With r²SCAN, we obtain for ScCuGe₂ (Cmcm, no. 63) a Cu–Ge nearest-neighbor distance of 2.27 Å and a Sc–Ge nearest-neighbor distance of 2.97 Å.
Calculations on NiIr₅S₈ (F4̄3m, no. 216) with r²SCAN yield a Ni–S nearest-neighbor distance of 2.21 Å and an Ir–S nearest-neighbor distance of 2.27 Å.
Calculations on LiSr2AgO4 (P4/mmm) with r²SCAN yield an Ag–O nearest-neighbor distance of 2.01 Å, a Li–O nearest-neighbor distance of 2.03 Å and a Sr–O nearest-neighbor distance of 2.64 Å.
With r²SCAN, we obtain for Mn₂NiCuSb₂ (R3m, no. 160) a Mn–Ni nearest-neighbor distance of 2.52 Å, a Ni–Sb nearest-neighbor distance of 2.56 Å and a Mn–Cu nearest-neighbor distance of 2.61 Å.
Calculations on NaPdH₂F₈ (P1̄, no. 2) with r2SCAN+rVV10 yield a H–F nearest-neighbor distance of 0.95 Å, a Pd–F nearest-neighbor distance of 1.85 Å and a Na–F nearest-neighbor distance of 2.27 Å.
With r²SCAN, we obtain for TmZn₂ (Imma, no. 74) a smallest zinc–zinc separation d_min of 2.52 Å and a Tm–Zn nearest-neighbor distance of 2.99 Å.
With r²SCAN, we obtain for KEu4F10 (I4/m) a Eu–F nearest-neighbor distance of 2.45 Å and a K–F nearest-neighbor distance of 2.64 Å.
Calculations on Sn₂SbTe (I4₁/amd, no. 141) with r2SCAN+rVV10 yield a Sn–Sb nearest-neighbor distance of 3.04 Å and a Sn–Te nearest-neighbor distance of 3.08 Å.
With r²SCAN, we obtain for Mg15Fe (P-6m2) a Mg–Fe nearest-neighbor distance of 3.02 Å and a smallest magnesium–magnesium separation d_min of 3.07 Å.
Calculations on Sm₃BeCrS₇ (P6₃, no. 173) with r²SCAN yield a Be–S nearest-neighbor distance of 2.10 Å, a Cr–S nearest-neighbor distance of 2.40 Å and a Sm–S nearest-neighbor distance of 2.72 Å.
With r2SCAN+rVV10, we obtain for Cs₂Sn(NH₂)₆ (P3̄, no. 147) a N–H nearest-neighbor distance of 1.02 Å, a Sn–N nearest-neighbor distance of 2.19 Å and a Cs–N nearest-neighbor distance of 3.14 Å.
Calculations on NaCuCdS₂ (P3m1, no. 156) with r²SCAN yield a Cu–S nearest-neighbor distance of 2.29 Å, a Cd–S nearest-neighbor distance of 2.54 Å and a Na–S nearest-neighbor distance of 2.88 Å.
With r2SCAN+rVV10, we obtain for Tl₃PaPu₃S₈ (R3̄m, no. 166) a Pa–S nearest-neighbor distance of 2.72 Å, a Pu–S nearest-neighbor distance of 2.78 Å and a Tl–S nearest-neighbor distance of 3.22 Å.
Calculations on NaCuHg₂F₈ (Cmmm, no. 65) with r²SCAN yield a Cu–F nearest-neighbor distance of 1.90 Å, a Na–F nearest-neighbor distance of 2.16 Å and a Hg–F nearest-neighbor distance of 2.25 Å.
With r²SCAN, we obtain for Sc₄TiZn₅ (P4/mmm, no. 123) a Ti–Zn nearest-neighbor distance of 2.75 Å and a Sc–Zn nearest-neighbor distance of 2.87 Å.
With r²SCAN, we obtain for Ba₄GaON₃ (Pbca, no. 61) a Ga–N nearest-neighbor distance of 1.88 Å, a Ba–O nearest-neighbor distance of 2.56 Å and a Ba–N nearest-neighbor distance of 2.59 Å.
Calculations on Ra₂YRuO₆ (Fm3̄m, no. 225) with r²SCAN yield a Ru–O nearest-neighbor distance of 1.97 Å, an Y–O nearest-neighbor distance of 2.25 Å and a Ra–O nearest-neighbor distance of 2.99 Å.
Calculations on KCeCr₂O₈ (P3̄m1, no. 164) with r2SCAN+U yield a Cr–O nearest-neighbor distance of 1.59 Å, a Ce–O nearest-neighbor distance of 2.36 Å and a K–O nearest-neighbor distance of 2.88 Å.
Calculations on ordered Sr₀.₅Ca₀.₅Al (Cmcm, no. 63) with r²SCAN yield a smallest aluminum–aluminum separation d_min of 2.56 Å, a Ca–Al nearest-neighbor distance of 3.26 Å and a Sr–Al nearest-neighbor distance of 3.47 Å.
With r2SCAN+rVV10, we obtain for Li₂Tl₂NpSe₄ (C2/m, no. 12) a Li–Se nearest-neighbor distance of 2.53 Å, a Np–Se nearest-neighbor distance of 2.84 Å and a Tl–Se nearest-neighbor distance of 3.32 Å.
Calculations on URhIn5 (P4/mmm) with r²SCAN yield a Rh–In nearest-neighbor distance of 2.75 Å, a smallest indium–indium separation d_min of 2.96 Å and a U–In nearest-neighbor distance of 3.25 Å.
With r²SCAN, we obtain for Y2CoGe (Amm2) a Co–Ge nearest-neighbor distance of 2.57 Å, an Y–Co nearest-neighbor distance of 2.94 Å and an Y–Ge nearest-neighbor distance of 2.95 Å.
Calculations on K4Zn3SnF12 (Im-3m) with r²SCAN yield a Zn–F nearest-neighbor distance of 1.93 Å, a Sn–F nearest-neighbor distance of 2.27 Å and a K–F nearest-neighbor distance of 2.97 Å.
With r2SCAN+rVV10, we obtain for RbNa₂MnS₄ (I4̄2m, no. 121) a Mn–S nearest-neighbor distance of 2.11 Å, a Na–S nearest-neighbor distance of 2.74 Å and a Rb–S nearest-neighbor distance of 3.43 Å.
Calculations on CeYBr6 (C2/m) with r2SCAN+rVV10 yield an Y–Br nearest-neighbor distance of 2.78 Å and a Ce–Br nearest-neighbor distance of 2.89 Å.
With r2SCAN+rVV10, we obtain for Ta3TeCl7 (P-3m1) a Ta–Cl nearest-neighbor distance of 2.42 Å and a Ta–Te nearest-neighbor distance of 2.71 Å.
With r²SCAN, we obtain for Ba₄LuSbO₈ (Cmmm, no. 65) a Sb–O nearest-neighbor distance of 1.98 Å, a Lu–O nearest-neighbor distance of 2.19 Å and a Ba–O nearest-neighbor distance of 2.55 Å.
With r2SCAN+U, we obtain for LiMn₂O₂(PO₄)₂ (P1, no. 1) a P–O nearest-neighbor distance of 1.53 Å, a Mn–O nearest-neighbor distance of 1.81 Å and a Li–O nearest-neighbor distance of 1.91 Å.
Calculations on Sr₂Ca₅Sn₃N₂ (Cmmm, no. 65) with r²SCAN yield a Ca–N nearest-neighbor distance of 2.44 Å, a Sr–N nearest-neighbor distance of 2.45 Å, a smallest tin–tin separation d_min of 3.18 Å and a Ca–Sn nearest-neighbor distance of 3.32 Å.
Calculations on K₃TlF₆ (P2₁/c, no. 14) with r²SCAN yield a Tl–F nearest-neighbor distance of 2.17 Å and a K–F nearest-neighbor distance of 2.55 Å.
With r2SCAN+rVV10, we obtain for Cs₂AgInAt₆ (Fm3̄m, no. 225) an Ag–At nearest-neighbor distance of 3.02 Å, an In–At nearest-neighbor distance of 3.03 Å and a Cs–At nearest-neighbor distance of 4.28 Å.
With r2SCAN+rVV10, we obtain for HfPo2 (P-3m1) a Hf–Po nearest-neighbor distance of 2.97 Å.